Task: estimate the SevenNet-0+D3(BJ) (machine-learned potential) result for Li4SrS2Br2 (P4/mmm).
Answer: bulk modulus 30 GPa

Q: What does DFT (LDA) give for zinc blende BP (F-43m, No. 216)?
A: The bulk modulus is 176 GPa.
In the lab, BP (F-43m) shows a bulk modulus of 169 GPa.

Q: What does PET-OMAD-S (machine-learned potential) give for PtPdCd2 (C2/m, No. 12)?
A: The bulk modulus is 138 GPa.

Q: What does PET-MAD-S 1.6 (machine-learned potential) give for Zn2Hg4S3Te3 (P3m1, No. 156)?
A: The bulk modulus is 48 GPa.